{"compound": "Pb3ZrHfSnO9", "space_group": "No. 6", "system": "uniaxially strained by +1% along [100], zero transverse strain", "method": "revPBE", "remark": "doubtful", "me* [m0]": 0.41}
{"compound": "GeSiS2Se2", "space_group": "P1", "system": "P1 order with 58% unlike pairs", "method": "DFT (LDA)", "me* [m0]": 0.51}